DFT results

crystal; space group; functional; calculated least direct gap [eV]
NaTl2GaF6; Fm-3m; HSE06; 5.59